DFT results

With rev-vdW-DF2//r2SCAN+rVV10, we obtain for the reaction SiH2* → SiH* + H* (decomposition of an adsorbed fragment; the group's H moves to a surface Si atom that is bonded to its site) bridging neighbouring atoms of two dimers in one row (Si and Si) on otherwise bare Si(001)-(2×1) with one P atom immediately beneath the site (2.36 nm² cell) (remark: r2SCAN+rVV10 missed its lab check on barriers) an activation energy of 0.84 eV and a reverse barrier of 0.74 eV.
With r2SCAN+rVV10//rev-vdW-DF2, we obtain for CH₃NH(ads) → CH₂NH(ads) + H(ads) on NiAl(110) with mixed Al/Ni termination (remark: not checked against measurements) a reaction energy for separately adsorbed reactants and products of 0.33 eV.
Calculations on the reaction SiH2Cl2(g) → SiHCl2* + H* (dissociative adsorption) at the two atoms of one dimer (bare Si and bare Si) on clean Si(001)-2×1, with one Sn atom just under the site (2.36 nm² cell) with RPBE//r2SCAN+rVV10 (remark: not checked against measurements) yield an adsorption energy before reaction (negative if bound) of 0.19 eV and a product energy referenced to the separated reactants of -1.55 eV.
With ωB97M(2)//PBE0-D3(BJ), we obtain for the gas-phase reaction TiEt(OMe)3 → TiH(OMe)3 + C2H4 (remark: not checked against measurements) an enthalpy of activation, ΔH‡, at T = 298 K for one step of 153.9 kJ mol⁻¹.
With ωB97M-V//ωB97X-D3(BJ), we obtain for gaseous SnCl3(OtBu) (name: (tert-butoxo)trichlorotin) (remark: the ion is at best metastable) a positive-ion energy change on relaxing from the neutral's geometry of -0.79 eV.
With CCSD(T)//ωB97X-D3(BJ), we obtain for e + SnBrI → I + SnBr+ + 2e (dissociative ionization, gas phase) (remark: not checked against measurements) a 0 K thermochemical limit for the reaction of 9.71 eV.
With rev-vdW-DF2, we obtain for CH₂CCHCCH* on Al/Co-terminated CoAl(110) a d_min(C–Co), adsorbate C to surface Co of 1.90 Å, a d_min(C–Al), adsorbate C to surface Al of 2.09 Å, a d_C–H of the adsorbed species of 1.10 Å and a largest C-C bond length inside the adsorbate of 1.45 Å.
With scalar-relativistic MP2, we obtain for a neutral N atom interacting with a neutral Si atom in vacuum (lowest electronic state found, relative to the separate atoms) (remark: not checked against measurements) a pair potential V(r) at r = 0.9 Å of 37.97 eV, a pair potential V(r) at r = 1 Å of 20.14 eV, a pair potential V(r) at r = 1.1 Å of 8.941 eV, a pair potential V(r) at r = 1.2 Å of 2.246 eV, a pair potential V(r) at r = 1.3 Å of -1.526 eV and a pair potential V(r) at r = 1.4 Å of -3.431 eV.